Computed values

a free-standing (100) film of 6 cation layers cut from monoclinic (P21/c) Hf0.5Zr0.5O2, Hf and Zr in alternate planes, with 4 H2O taken up on each face per 27 Å² cell
functional: HSE06 on r2SCAN+rVV10 geometries
remark: not checked against measurements; some molecules are loosely bound and turn easily; sensitive to the arrangement of H; the k-mesh can miss a band edge
depth of the bulk conduction band minimum below the higher of the two surface vacuum levels: 3.22 eV
bulk-based EA of the surface with the lower E_vac: 3.13 eV

the gas-phase reaction AlH3 → AlH + H2
functional: transition-state theory on PBE0-D3(BJ)
remark: not checked against measurements
log10 k∞ (s⁻¹) at 200 °C: -13.9
log10 k∞ (s⁻¹) at 300 °C: -9.0
log10 k∞ (s⁻¹) at 400 °C: -5.5

initially clean Ge(100)-p(2×2) with buckled dimers after adsorption of 9.4 Br atoms per nm², removal of one surface atom as GeBr4(g), 1.28 nm² cell
functional: rev-vdW-DF2//r2SCAN+rVV10
remark: not checked against measurements; a rebuilt layer, which a real surface needn't reach; an upper bound
lowest removal energy found among the sites, with any ligands supplied by the surface: 0.27 eV

bare Cu(100), ordered monolayer of the carboxylic acid C13H26O2 (R-COOH → RCOO* + ½ H2, R = dodecyl), 4.51 molecules per nm², 2 per cell
functional: rev-vdW-DF2
remark: this kind of calculation missed its lab check; such changes were mostly too negative
work function change upon coating: -0.79 eV

Si(001)-(2×1), bare except at the reaction site, reaction SiH2* → SiH* + H* (decomposition of an adsorbed fragment; the group's H moves to a surface Si atom that is two bonds from its site) bridging the two atoms of one dimer (Ge and Ge), 2.36 nm² cell
functional: r2SCAN+rVV10
remark: not checked against measurements; the path was followed in a higher electronic state
net energy change on reaction, ΔE: -0.01 eV

gas-phase dissociative ionization e⁻ + ZnEtPh → ZnEt⁺ + Ph + 2 e⁻
functional: ωB97M-V//ωB97X-D3(BJ)
remark: not checked against measurements
reaction threshold energy from thermochemistry at 0 K: 10.48 eV

a-InGaZnO4 (cooling rate 270 K/ps), O atom (bonded to 3 In and 1 Ga; 2.98 Å from the defect) at an O vacancy holding two H (charge 0; as two H on metals; the missing O was bonded to 2 In, 1 Ga and 1 Zn; nearest metals Ga at 1.8 Å, In at 2.2 Å, In at 2.3 Å, Zn at 2.3 Å and In at 3.6 Å)
functional: DFT-r2SCAN
remark: such values missed their lab check; a learned potential made the glass
¹⁷O quadrupole coupling C_Q (eQV_zz/h): -1.83 MHz
asymmetry parameter of the nuclear quadrupole interaction: 0.87

Sn_S in free-standing monolayer 1T-SnS2
functional: DFT-HSE06
remark: the same atoms are lower as another defect; such values missed their lab check
E(+/2+) - E_VBM: 0.84 eV
E_CBM - E(+/2+): 1.69 eV
Fermi-level position of the +2/+1 charge-state transition, with the vacuum level as zero: -6.61 eV
E(0/+) - E_VBM: 1.33 eV
E_CBM - E(0/+): 1.19 eV
Fermi-level position of the +1/0 charge-state transition, with the vacuum level as zero: -6.11 eV